Calculated properties

cubic ordered Mg<sub>0.75</sub>Zn<sub>0.25</sub>O in Pm-3m, No. 221, -3% biaxial strain in the (001) plane by PBE0@PBE -> theoretical VBM–CBM gap 5.01 eV
rock-salt ZnO in Fm-3m by GW (G₀W₀@PBE) -> theoretical VBM–CBM gap 2.26 eV; vs experiment: ZnO (hexagonal): band gap = 3.3 eV (298 K, direct, approximate)